First-principles data

According to r²SCAN, an O atom (bonded to 1 In and 2 Ga; 3.97 Å from the defect) at interstitial H (charge +1; as a hydroxyl; nearest metals Ga at 2.4 Å, Ga at 2.6 Å, Ga at 2.9 Å, Ga at 2.9 Å and In at 3.1 Å) in amorphous ternary oxide containing indium and gallium in a mole ratio of 1 to 5 (remark: such values missed their lab check; a learned potential made the glass; includes a lasting rearrangement of the glass) has a quadrupole coupling C_Q of ¹⁷O of 5.37 MHz and a field-gradient asymmetry η of 0.33.
At the r²SCAN level, an O atom (bonded to 2 Ga and 1 Zn; 2.70 Å from the defect) at interstitial H (charge -1; as a hydroxyl; nearest metals Zn at 2.4 Å, Ga at 2.4 Å, Ga at 2.4 Å, Ga at 2.5 Å and Ga at 2.7 Å) in In-Ga-Zn oxide (amorphous, 1:4:1 metal atomic ratio) (remark: such values missed their lab check; a learned potential made the glass; metals trap two of the electrons, and in HSE06 such forms are almost never as stable as charge +1; includes a lasting rearrangement of the glass) shows a quadrupole coupling C_Q of ¹⁷O of 5.40 MHz and a field-gradient asymmetry η of 0.29.
At the HSE06 on r2SCAN geometries level, an O atom (bonded to 2 Ga and 1 Zn; 2.57 Å from the defect) at interstitial H (charge -1; as H on metal; nearest metals Zn at 1.7 Å, Zn at 1.7 Å, Zn at 2.6 Å, Ga at 2.7 Å and Zn at 2.7 Å) in amorphous ternary oxide containing gallium and zinc in a mole ratio of 1 to 2 (remark: such values missed their lab check; a learned potential made the glass; usually not the lowest form at this charge) shows a quadrupole coupling C_Q of ¹⁷O of 5.92 MHz.
At the r²SCAN level, an O atom (bonded to 2 Ga and 2 Zn; 3.40 Å from the defect) at an O vacancy (charge +2; the missing O was bonded to 2 In and 2 Zn; nearest metals In at 1.8 Å, Zn at 2.0 Å, Zn at 2.3 Å, In at 3.0 Å and Ga at 3.3 Å) in In-Ga-Zn oxide (amorphous, 2:3:1 metal atomic ratio) (remark: such values missed their lab check; a learned potential made the glass) shows a quadrupole coupling C_Q of ¹⁷O of 2.95 MHz and a field-gradient asymmetry η of 0.29.
At the r²SCAN level, an O atom (bonded to 1 In and 2 Ga; 3.49 Å from the defect) at an O vacancy holding one H (charge -1; as H on metal; the missing O was bonded to 1 In and 2 Ga; nearest metals Ga at 1.6 Å, In at 1.7 Å, Ga at 2.1 Å, Ga at 3.2 Å and Ga at 3.8 Å) in amorphous ternary oxide containing indium and gallium in a mole ratio of 1 to 2 (remark: such values missed their lab check; a learned potential made the glass; metals trap two of the electrons, and in HSE06 such forms are almost never as stable as charge +1) shows a quadrupole coupling C_Q of ¹⁷O of 5.22 MHz and a field-gradient asymmetry η of 0.15.
At the r²SCAN level, an O atom (neighbours In at 2.09 Å (which has 6 O), In at 2.13 Å (6 O), In at 2.13 Å (6 O); 2.45 Å from the defect) at an O vacancy holding one H (charge -1; as H on metal; the missing O was bonded to 4 In; nearest metals In at 1.6 Å, In at 2.0 Å, In at 2.3 Å, In at 2.7 Å and In at 3.8 Å) in amorphous In-Ga-Zn oxide (In:Ga:Zn = 4:1:1) (remark: such values missed their lab check; a learned potential made the glass; it may ionize in a larger cell; metals trap two of the electrons, and in HSE06 such forms are almost never as stable as charge +1) shows a quadrupole coupling C_Q of ¹⁷O of 5.19 MHz and a field-gradient asymmetry η of 0.31.
According to r²SCAN, an O atom (bonded to 2 In and 1 Ga; 3.48 Å from the defect) at interstitial H (charge +1; as a hydroxyl; nearest metals In at 2.6 Å, In at 2.8 Å, In at 2.8 Å, Ga at 3.3 Å and In at 3.6 Å) in amorphous ternary oxide containing indium and gallium in a mole ratio of 2 to 1 (remark: such values missed their lab check; a learned potential made the glass) has a quadrupole coupling C_Q of ¹⁷O of 4.99 MHz and a field-gradient asymmetry η of 0.36.
At the HSE06 on r2SCAN geometries level, an O atom (bonded to 1 Ga and 2 Zn; 3.77 Å from the defect) at interstitial H (charge -1; as a hydroxyl; nearest metals Ga at 2.2 Å, Ga at 2.2 Å, Zn at 2.4 Å, Ga at 2.9 Å and Ga at 3.1 Å) in amorphous Ga-Zn oxide (Ga:Zn = 2:1) (remark: such values missed their lab check; a learned potential made the glass; metals trap two of the electrons) shows a quadrupole coupling C_Q of ¹⁷O of 4.83 MHz.
At the r²SCAN level, an O atom (bonded to 3 In and 1 Zn; 2.59 Å from the defect) at interstitial H (charge +1; as a hydroxyl; nearest metals In at 2.4 Å, Zn at 2.6 Å, In at 2.6 Å, In at 2.9 Å and Ga at 3.0 Å) in In-Ga-Zn oxide (amorphous, 3:1:1 metal atomic ratio) (remark: such values missed their lab check; a learned potential made the glass) shows a quadrupole coupling C_Q of ¹⁷O of 2.34 MHz and a field-gradient asymmetry η of 0.41.
According to r²SCAN, an O atom (bonded to 4 In; 3.85 Å from the defect) at an O vacancy holding one H (charge +1; as H on metal; the missing O was bonded to 3 In and 1 Zn; nearest metals In at 2.0 Å, Zn at 2.3 Å, In at 2.4 Å, In at 2.5 Å and Zn at 2.8 Å) in In-Ga-Zn oxide (amorphous, 2:1:3 metal atomic ratio) (remark: such values missed their lab check; a learned potential made the glass) has a quadrupole coupling C_Q of ¹⁷O of -2.48 MHz and a field-gradient asymmetry η of 0.35.
At the HSE06 on r2SCAN geometries level, an O atom (bonded to 3 In; 3.64 Å from the defect) at interstitial H (charge +1; as a hydroxyl; nearest metals Zn at 2.4 Å, In at 2.6 Å, In at 2.8 Å, In at 2.8 Å and In at 3.4 Å) in amorphous ternary oxide containing indium and zinc in a mole ratio of 2 to 1 (remark: such values missed their lab check; a learned potential made the glass; includes a lasting rearrangement of the glass) shows a quadrupole coupling C_Q of ¹⁷O of 4.98 MHz.
According to LAK on r2SCAN geometries, an O atom (bonded to 2 Ga and 1 Zn at 1.81 to 2.01 Å) in amorphous ternary oxide containing gallium and zinc in a mole ratio of 1 to 1 (melt-quench model no. 4, without defects) (remark: such values missed their lab check; a learned potential made the glass; the sign means little, as η is near 1) has a quadrupole coupling C_Q of ¹⁷O of 4.67 MHz.
According to LAK on r2SCAN geometries, an O atom (bonded to 1 In and 3 Zn at 1.93 to 2.18 Å) in amorphous ternary oxide containing indium and zinc in a mole ratio of 1 to 5 (melt-quench model no. 3, without defects) (remark: such values missed their lab check; a learned potential made the glass) has a quadrupole coupling C_Q of ¹⁷O of -4.46 MHz.
At the r²SCAN level, an O atom (bonded to 2 In and 1 Ga; 3.29 Å from the defect) at interstitial H (charge +1; as a hydroxyl; nearest metals In at 2.6 Å, In at 2.7 Å, Ga at 2.7 Å, In at 2.8 Å and In at 3.0 Å) in In-Ga-Zn oxide (amorphous, 2:1:2 metal atomic ratio) (remark: such values missed their lab check; a learned potential made the glass) shows a quadrupole coupling C_Q of ¹⁷O of 4.24 MHz and a field-gradient asymmetry η of 0.10.
At the LAK on r2SCAN geometries level, an O atom (bonded to 1 Ga and 3 Zn; 2.99 Å from the defect) at an O vacancy (charge 0; the missing O was bonded to 1 Ga and 2 Zn; nearest metals Ga at 1.5 Å, Zn at 1.5 Å, Zn at 1.8 Å, Ga at 3.1 Å and Zn at 3.2 Å) in amorphous Ga-Zn oxide (Ga:Zn = 1:5) (remark: such values missed their lab check; a learned potential made the glass) shows a quadrupole coupling C_Q of ¹⁷O of -1.41 MHz.
At the LAK on r2SCAN geometries level, an O atom (bonded to 3 In and 1 Zn at 2.15 to 2.33 Å) in In-Ga-Zn oxide (amorphous, 5:1:6 metal atomic ratio) (melt-quench model no. 5, without defects) (remark: such values missed their lab check; a learned potential made the glass) shows a quadrupole coupling C_Q of ¹⁷O of 3.26 MHz.
At the HSE06 on r2SCAN geometries level, an O atom (bonded to 4 In; 2.58 Å from the defect) at an O vacancy holding one H (charge +1; as H on metal; the missing O was bonded to 4 In; nearest metals In at 1.9 Å, In at 2.3 Å, In at 2.6 Å, In at 2.8 Å and In at 3.3 Å) in amorphous In-Ga oxide (In:Ga = 3:1) (remark: such values missed their lab check; a learned potential made the glass) shows a quadrupole coupling C_Q of ¹⁷O of 1.98 MHz.
At the HSE06 on r2SCAN geometries level, an O atom (bonded to 3 In and 1 Ga; 3.20 Å from the defect) at an O vacancy with one H 2.8 Å away (charge -1; as H on metal; the missing O was bonded to 2 In, 1 Ga and 1 Zn; the metals nearest to the vacant site are In at 1.5 Å, In at 2.1 Å, Zn at 2.2 Å, Ga at 2.2 Å and Ga at 3.4 Å) in amorphous In-Ga-Zn oxide (In:Ga:Zn = 3:1:2) (remark: such values missed their lab check; a learned potential made the glass; metals trap two of the electrons, and in HSE06 such forms are almost never as stable as charge +1) shows a quadrupole coupling C_Q of ¹⁷O of -2.90 MHz.
According to HSE06 on r2SCAN geometries, an O atom (bonded to 1 In and 2 Ga; 3.69 Å from the defect) at an O vacancy (charge 0; the missing O was bonded to 1 In, 1 Ga and 1 Zn; nearest metals In at 1.3 Å, Ga at 1.7 Å, Zn at 3.2 Å, In at 3.4 Å and Zn at 3.5 Å) in In-Ga-Zn oxide (amorphous, 1:2:1 metal atomic ratio) (remark: such values missed their lab check; a learned potential made the glass; includes a lasting rearrangement of the glass) has a quadrupole coupling C_Q of ¹⁷O of 5.19 MHz.
At the HSE06 on r2SCAN geometries level, an O atom (bonded to 1 In and 3 Zn; 3.77 Å from the defect) at two interstitial H from a split H2 (charge 0; as one H on metal and a hydroxyl; the metals nearest to either H are Zn at 1.6 Å, Zn at 1.7 Å, Zn at 2.5 Å, Zn at 2.5 Å and In at 2.7 Å) in amorphous ternary oxide containing indium and zinc in a mole ratio of 1 to 3 (remark: such values missed their lab check; a learned potential made the glass; includes a lasting rearrangement of the glass) shows a quadrupole coupling C_Q of ¹⁷O of 5.62 MHz.
According to LAK on r2SCAN geometries, an O atom (bonded to 1 In and 3 Zn; 2.39 Å from the defect) at an O vacancy holding one H (charge -1; as H on metal; the missing O was bonded to 2 In and 2 Zn; nearest metals In at 1.9 Å, Zn at 2.1 Å, Zn at 2.1 Å, In at 2.2 Å and Zn at 3.5 Å) in amorphous ternary oxide containing indium and zinc in a mole ratio of 1 to 2 (remark: such values missed their lab check; a learned potential made the glass; it may ionize in a larger cell; metals trap two of the electrons, and in HSE06 such forms are almost never as stable as charge +1) has a quadrupole coupling C_Q of ¹⁷O of -2.16 MHz.
At the HSE06 on r2SCAN geometries level, an O atom (bonded to 4 Ga; 3.60 Å from the defect) at interstitial H (charge -1; as a hydroxyl; nearest metals Ga at 2.4 Å, Ga at 2.5 Å, Ga at 2.7 Å, Ga at 3.3 Å and Ga at 3.3 Å) in a-Ga₂O₃ (remark: such values missed their lab check; a learned potential made the glass; metals trap two of the electrons; includes a lasting rearrangement of the glass) shows a quadrupole coupling C_Q of ¹⁷O of 3.38 MHz.
At the r²SCAN level, an O atom (bonded to 4 In; 2.63 Å from the defect) at interstitial H (charge -1; as a hydroxyl; nearest metals In at 2.5 Å, In at 2.6 Å, In at 2.8 Å, In at 2.9 Å and In at 3.3 Å) in a-In₂O₃ (remark: such values missed their lab check; a learned potential made the glass; it may ionize in a larger cell; metals trap two of the electrons, and in HSE06 such forms are almost never as stable as charge +1) shows a quadrupole coupling C_Q of ¹⁷O of 4.16 MHz and a field-gradient asymmetry η of 0.19.
At the LAK on r2SCAN geometries level, an O atom (bonded to 4 In; 2.92 Å from the defect) at an O vacancy (charge 0; the missing O was bonded to 3 In and 1 Zn; nearest metals In at 2.1 Å, Zn at 2.1 Å, In at 2.1 Å, In at 2.4 Å and In at 3.8 Å) in amorphous ternary oxide containing indium and zinc in a mole ratio of 5 to 1 (remark: such values missed their lab check; a learned potential made the glass; it may ionize in a larger cell) shows a quadrupole coupling C_Q of ¹⁷O of -1.95 MHz.
According to HSE06 on r2SCAN geometries, an O atom (bonded to 2 In, 1 Ga and 1 Zn; 2.78 Å from the defect) at an O vacancy with one H 3.5 Å away (charge -1; as H on metal; the missing O was bonded to 1 In and 3 Zn; the metals nearest to the vacant site are In at 1.6 Å, In at 1.8 Å, Zn at 2.0 Å, Zn at 3.6 Å and In at 3.9 Å) in a-InGaZnO₄ cooled at a rate of 270 × 10¹² K/s (remark: such values missed their lab check; a learned potential made the glass; metals trap two of the electrons, and in HSE06 such forms are almost never as stable as charge +1; includes a lasting rearrangement of the glass; the sign means little, as η is near 1) has a quadrupole coupling C_Q of ¹⁷O of -3.49 MHz.
According to LAK on r2SCAN geometries, an O atom (bonded to 1 Ga and 3 Zn; 2.87 Å from the defect) at interstitial H (charge -1; as a hydroxyl; nearest metals Ga at 2.4 Å, Zn at 2.5 Å, In at 2.6 Å, Zn at 2.8 Å and Zn at 2.8 Å) in amorphous In-Ga-Zn oxide (In:Ga:Zn = 1:3:2) (remark: such values missed their lab check; a learned potential made the glass; metals trap two of the electrons, and in HSE06 such forms are almost never as stable as charge +1) has a quadrupole coupling C_Q of ¹⁷O of 2.19 MHz.
At the r²SCAN level, an O atom (bonded to 2 In and 1 Zn; 2.82 Å from the defect) at an O vacancy (charge +2; the missing O was bonded to 2 In and 2 Zn; nearest metals Zn at 2.4 Å, In at 2.6 Å, Zn at 2.6 Å, In at 2.7 Å and In at 3.3 Å) in In-Ga-Zn oxide (amorphous, 5:1:3 metal atomic ratio) (remark: such values missed their lab check; a learned potential made the glass; includes a lasting rearrangement of the glass) shows a quadrupole coupling C_Q of ¹⁷O of 6.05 MHz and a field-gradient asymmetry η of 0.32.
According to LAK on r2SCAN geometries, an O atom (bonded to 2 Ga and 1 Zn; 3.69 Å from the defect) at interstitial H (charge +1; as a hydroxyl; nearest metals Ga at 2.3 Å, Ga at 2.4 Å, Ga at 2.6 Å, Zn at 2.6 Å and Ga at 3.1 Å) in amorphous ternary oxide containing gallium and zinc in a mole ratio of 5 to 1 (remark: such values missed their lab check; a learned potential made the glass) has a quadrupole coupling C_Q of ¹⁷O of 4.85 MHz.
At the r²SCAN level, an O atom (of a hydroxyl; neighbours Zn at 1.96 Å (which has 3 O), In at 2.12 Å (6 O); H at 0.984 Å; 0.98 Å from the defect) at interstitial H (charge -1; as a hydroxyl; nearest metals Zn at 2.3 Å, Zn at 2.3 Å, Zn at 2.6 Å, Zn at 2.7 Å and In at 2.8 Å) in In-Ga-Zn oxide (amorphous, 1:3:6 metal atomic ratio) (remark: such values missed their lab check; a learned potential made the glass; metals trap two of the electrons, and in HSE06 such forms are almost never as stable as charge +1; the sign means little, as η is near 1) shows a quadrupole coupling C_Q of ¹⁷O of 5.28 MHz and a field-gradient asymmetry η of 0.86.
According to r²SCAN, an O atom (bonded to 2 In and 1 Ga; 3.09 Å from the defect) at an O vacancy (charge 0; the missing O was bonded to 3 In and 1 Ga; nearest metals Ga at 1.6 Å, In at 2.1 Å, In at 2.6 Å, In at 2.6 Å and Ga at 3.6 Å) in amorphous ternary oxide containing indium and gallium in a mole ratio of 1 to 1 (remark: such values missed their lab check; a learned potential made the glass) has a quadrupole coupling C_Q of ¹⁷O of 5.11 MHz and a field-gradient asymmetry η of 0.30.
At the r²SCAN level, an O atom (bonded to 3 In; to 4 In without the defect; 2.92 Å from the defect) at an O vacancy (charge +2; the missing O was bonded to 3 In and 1 Ga; nearest metals Ga at 2.2 Å, In at 2.3 Å, In at 2.8 Å and Ga at 3.9 Å) in In-Ga-Zn oxide (amorphous, 10:1:1 metal atomic ratio) (remark: such values missed their lab check; a learned potential made the glass; includes a lasting rearrangement of the glass) shows a quadrupole coupling C_Q of ¹⁷O of -4.17 MHz and a field-gradient asymmetry η of 0.61.